DFT results

CaMgF4 (P4/mmm) by r2SCAN (remark: doubtful: it includes the strain energy of another functional's geometry) -> formation energy referenced to the Fm-3m phases of CaF2 and MgF2 48.69 meV atom⁻¹